Simulation summary

- the aqueous equilibrium HF ⇌ F⁻ + H⁺: PBE0-D3(BJ)/SMD//B3LYP-D4 with 12 explicit outer waters (remark: the method's mean absolute error on like measurements is 1.6 log units) −log Ka at 25 °C 1.4
- the aqueous equilibrium N2H5⁺ ⇌ N2H4 + H⁺, ligand, in any protonation state: hydrazine: r2SCAN-D4/SMD//B3LYP-D4 with 12 explicit outer waters (remark: the method's mean absolute error on like measurements is 2.0 log units) −log Ka at 25 °C 5.0
- the aqueous equilibrium [ZrF(OH)3(H2O)2] ⇌ [ZrF(OH)4(H2O)]⁻ + H⁺: ωB97M-V/SMD//B3LYP-D4 with no outer waters and a literature proton hydration energy (remark: this method missed its lab check; the method's mean absolute error on like measurements is 4.1 log units) −log Ka at 25 °C 7.4, standard Gibbs free energy of reaction at 25 °C 42.4 kJ mol⁻¹
- [AuCl3(H2O)] = [AuCl3(OH)]⁻ + H⁺ in aqueous solution: r2SCAN-D4/SMD//B3LYP-D4 with 12 explicit outer waters (remark: the same calculation in ωB97M-V/SMD missed its lab check; the method's mean absolute error on like measurements is 2.6 log units) −log Ka at 25 °C -0.7
- aqueous acid–base equilibrium [Mn(OH)2(H2O)3] ⇌ [Mn(OH)3(H2O)]⁻ + H⁺ + H2O: ωB97M-V/C-PCM//B3LYP-D4 with no outer waters and a literature proton hydration energy (remark: the same calculation in ωB97M-V/SMD missed its lab check) −log Ka at 25 °C 13.3
- reaction [Ga(C3H3O4)(H2O)5]²⁺ ⇌ [Ga(C3H2O4)(H2O)4]⁺ + H2O + H⁺ in aqueous solution, ligand, in any protonation state: malonate: ωB97M-V/SMD//B3LYP-D4 with 12 explicit outer waters plus a DLPNO-CCSD(T) correction found without them (remark: the same calculation in ωB97M-V/SMD missed its lab check; the method's mean absolute error on like measurements is 1.9 log units) −log Ka at 25 °C -5.1
- aqueous acid–base equilibrium [Ta(C4H4O6)(OH)3(H2O)] ⇌ [Ta(C4H3O6)(OH)3]⁻ + H⁺ + H2O, ligand, in any protonation state: L-tartrate: LC-ωPBE-D3(BJ)/SMD//B3LYP-D4 with no outer waters and a literature proton hydration energy (remark: the same calculation in ωB97M-V/SMD missed its lab check; the method's mean absolute error on like measurements is 4.1 log units) −log Ka at 25 °C 0.5
- dissociation H2O2 ⇌ HO2⁻ + H⁺ in water, ligand, in any protonation state: peroxide: DLPNO-CCSD(T)/CBS//B3LYP-D4 plus ωB97M-V/SMD solvation with no outer waters and a literature proton hydration energy (remark: the same calculation in ωB97M-V/SMD missed its lab check; the method's mean absolute error on like measurements is 3.2 log units) −log Ka at 25 °C 19.6
- [W(OH)4(H2O)2] = [W(OH)5(H2O)]⁻ + H⁺ in aqueous solution: PBE0-D3(BJ)/SMD//B3LYP-D4 with 12 explicit outer waters (remark: the same calculation in ωB97M-V/SMD missed its lab check; the method's mean absolute error on like measurements is 2.2 log units) −log Ka at 25 °C 6.7
- reaction [Ba(NH3)(H2O)8]²⁺ ⇌ [Ba(NH3)(OH)(H2O)6]⁺ + H2O + H⁺ in aqueous solution: ωB97M-V/C-PCM//B3LYP-D4 with no outer waters and a literature proton hydration energy (remark: the same calculation in ωB97M-V/SMD missed its lab check) −log Ka at 25 °C 13.9
- aqueous equilibrium [CoCl5(H2O)]²⁻ ⇌ [CoCl5(OH)]³⁻ + H⁺: ωB97M-V/SMD//B3LYP-D4 with 12 explicit outer waters (remark: this method missed its lab check; the method's mean absolute error on like measurements is 1.6 log units; a species may have a lower form; a closed shell was kept, though an open one is lower; a species often fell apart among outer waters) −log Ka at 25 °C 8.7, standard Gibbs free energy of reaction at 25 °C 49.7 kJ mol⁻¹
- uptake of one H2O molecule by [GeCl3(OH)](aq) yielding [GeCl3(OH)2]⁻(aq) plus H⁺(aq): ωB97M-V/SMD//B3LYP-D4 with 12 explicit outer waters (remark: this method missed its lab check; the method's mean absolute error on like measurements is 1.6 log units; a structure keeps a stray imaginary mode) −log Ka at 25 °C -2.4, standard Gibbs free energy of reaction at 25 °C -13.6 kJ mol⁻¹
- dissociation C8H6O4 ⇌ C8H5O4⁻ + H⁺ in water, ligand, in any protonation state: phthalate: LC-ωPBE-D3(BJ)/SMD//B3LYP-D4 with no outer waters and a literature proton hydration energy (remark: the same calculation in ωB97M-V/SMD missed its lab check; the method's mean absolute error on like measurements is 3.8 log units) −log Ka at 25 °C 6.1
- reaction [TiO(C2H4O2)(H2O)4]²⁺ ⇌ [TiO(C2H3O2)(H2O)4]⁺ + H⁺ in aqueous solution, ligand, in any protonation state: acetate: ωB97M-V/SMD//B3LYP-D4 with 12 explicit outer waters (remark: this method missed its lab check; the method's mean absolute error on like measurements is 1.6 log units) −log Ka at 25 °C -2.5, standard Gibbs free energy of reaction at 25 °C -14.0 kJ mol⁻¹
- deprotonation of aqueous [In(C6H5N3)(H2O)5]³⁺ to give [In(C6H4N3)(H2O)5]²⁺ and H⁺, ligand, in any protonation state: benzotriazole: r2SCAN-D4/SMD//B3LYP-D4 with 12 explicit outer waters (remark: the same calculation in ωB97M-V/SMD missed its lab check; the method's mean absolute error on like measurements is 2.6 log units) −log Ka at 25 °C 2.8
- reaction [Zn(NH2OH)(H2O)5]²⁺ ⇌ [Zn(NH2OH)(OH)(H2O)4]⁺ + H⁺ in aqueous solution, ligand, in any protonation state: hydroxylamine: DLPNO-CCSD(T)/CBS//B3LYP-D4 plus ωB97M-V/SMD solvation with no outer waters and a literature proton hydration energy (remark: the same calculation in ωB97M-V/SMD missed its lab check; the method's mean absolute error on like measurements is 4.4 log units; a structure keeps a stray imaginary mode) −log Ka at 25 °C 7.2
- equilibrium [SbCl3(OH)]⁻(aq) + H2O ⇌ [SbCl3(OH)2]²⁻(aq) + H⁺(aq): LC-ωPBE-D3(BJ)/SMD//B3LYP-D4 with no outer waters and a literature proton hydration energy (remark: the same calculation in ωB97M-V/SMD missed its lab check; the method's mean absolute error on like measurements is 4.1 log units) −log Ka at 25 °C 10.6
- [VOF3(HF)(H2O)] = [VOF4(H2O)]⁻ + H⁺ in aqueous solution: DLPNO-CCSD(T)/CBS//B3LYP-D4 plus ωB97M-V/SMD solvation with no outer waters and a literature proton hydration energy (remark: the same calculation in ωB97M-V/SMD missed its lab check; the method's mean absolute error on like measurements is 4.4 log units) −log Ka at 25 °C -8.7
- reaction [Cd(H2O)7]²⁺ ⇌ [Cd(OH)(H2O)5]⁺ + H2O + H⁺ in aqueous solution: PBE0-D3(BJ)/SMD//B3LYP-D4 with no outer waters and a literature proton hydration energy (remark: the same calculation in ωB97M-V/SMD missed its lab check; the method's mean absolute error on like measurements is 4.1 log units) −log Ka at 25 °C 9.4
- [BF2(OH)(H2O)] = [BF2(OH)2]⁻ + H⁺ in aqueous solution: ωB97M-V/SMD//B3LYP-D4 with 12 explicit outer waters plus a DLPNO-CCSD(T) correction found without them (remark: the same calculation in ωB97M-V/SMD missed its lab check; the method's mean absolute error on like measurements is 1.9 log units) −log Ka at 25 °C 3.0
- the aqueous equilibrium C2H3N3 ⇌ C2H2N3⁻ + H⁺, ligand, in any protonation state: 1,2,3-triazole: r2SCAN-D4/SMD//B3LYP-D4 with no outer waters and a literature proton hydration energy (remark: the same calculation in ωB97M-V/SMD missed its lab check; the method's mean absolute error on like measurements is 3.4 log units) −log Ka at 25 °C 13.7
- the aqueous equilibrium [RuF(H2O)5]²⁺ ⇌ [RuF(OH)(H2O)4]⁺ + H⁺: ωB97M-V/SMD//B3LYP-D4 with no outer waters and a literature proton hydration energy (remark: this method missed its lab check; the method's mean absolute error on like measurements is 4.1 log units) −log Ka at 25 °C -3.0, standard Gibbs free energy of reaction at 25 °C -17.3 kJ mol⁻¹
- the aqueous equilibrium [NbOF(OH)3(H2O)]⁻ ⇌ [NbOF(OH)4]²⁻ + H⁺: ωB97M-V/C-PCM//B3LYP-D4 with no outer waters and a literature proton hydration energy (remark: the same calculation in ωB97M-V/SMD missed its lab check) −log Ka at 25 °C 16.0
- [Au(OH)(H2O)] = [Au(OH)2]⁻ + H⁺ in aqueous solution: ωB97M-V/SMD//B3LYP-D4 with 12 explicit outer waters (remark: this method missed its lab check; the method's mean absolute error on like measurements is 1.6 log units) −log Ka at 25 °C 8.8, standard Gibbs free energy of reaction at 25 °C 50.3 kJ mol⁻¹
- dissociation C2H4N4 ⇌ C2H3N4⁻ + H⁺ in water, ligand, in any protonation state: 3-amino-1,2,4-triazole: PBE0-D3(BJ)/SMD//B3LYP-D4 with 12 explicit outer waters (remark: the method's mean absolute error on like measurements is 1.6 log units) −log Ka at 25 °C 10.2
- the aqueous equilibrium [Cu(H2O)4]⁺ ⇌ [Cu(OH)(H2O)] + 2 H2O + H⁺: r2SCAN-D4/SMD//B3LYP-D4 with 12 explicit outer waters (remark: the same calculation in ωB97M-V/SMD missed its lab check; the method's mean absolute error on like measurements is 2.6 log units) −log Ka at 25 °C 3.7
- dissociation of [In(C3H2O4)(H2O)4]⁺ into [In(C3H2O4)(OH)(H2O)3] and H⁺ in aqueous solution, ligand, in any protonation state: malonate: PBE0-D3(BJ)/SMD//B3LYP-D4 with no outer waters and a literature proton hydration energy (remark: the same calculation in ωB97M-V/SMD missed its lab check; the method's mean absolute error on like measurements is 4.1 log units) −log Ka at 25 °C 2.5
- [Cu(C2H4NO2)(H2O)] = [Cu(C2H4NO2)(OH)]⁻ + H⁺ in aqueous solution, ligand, in any protonation state: glycinate: PBE0-D3(BJ)/SMD//B3LYP-D4 with 12 explicit outer waters (remark: the same calculation in ωB97M-V/SMD missed its lab check; the method's mean absolute error on like measurements is 2.2 log units) −log Ka at 25 °C 7.7
- the aqueous equilibrium [NbOCl2(OH)2(H2O)]⁻ ⇌ [NbOCl2(OH)3]²⁻ + H⁺: ωB97M-V/SMD//B3LYP-D4 with no outer waters and a literature proton hydration energy (remark: this method missed its lab check; the method's mean absolute error on like measurements is 4.1 log units) −log Ka at 25 °C 5.0, standard Gibbs free energy of reaction at 25 °C 28.3 kJ mol⁻¹
- [MoO2(C6H5O2)(OH)(H2O)] = [MoO2(C6H4O2)(OH)(H2O)]⁻ + H⁺ in aqueous solution, ligand, in any protonation state: catecholate: LC-ωPBE-D3(BJ)/SMD//B3LYP-D4 with no outer waters and a literature proton hydration energy (remark: the same calculation in ωB97M-V/SMD missed its lab check; the method's mean absolute error on like measurements is 4.1 log units) −log Ka at 25 °C 1.2
- the aqueous equilibrium [WOF5]⁻ + H2O ⇌ [WOF5(OH)]²⁻ + H⁺: DLPNO-CCSD(T)/CBS//B3LYP-D4 plus ωB97M-V/SMD solvation with no outer waters and a literature proton hydration energy (remark: the same calculation in ωB97M-V/SMD missed its lab check; the method's mean absolute error on like measurements is 4.4 log units) −log Ka at 25 °C 14.1
- the aqueous equilibrium [BiCl2(H2O)6]⁺ ⇌ [BiCl2(OH)(H2O)2] + 3 H2O + H⁺: ωB97M-V/SMD//B3LYP-D4 with no outer waters and a literature proton hydration energy (remark: this method missed its lab check; the method's mean absolute error on like measurements is 4.1 log units) −log Ka at 25 °C -3.3, standard Gibbs free energy of reaction at 25 °C -19.0 kJ mol⁻¹